Simulation summary

Q: What does r2SCAN+rVV10 give for RbAlTiO4 (Pna21)?
A: The magnetic moment is 0.0 μB/atom.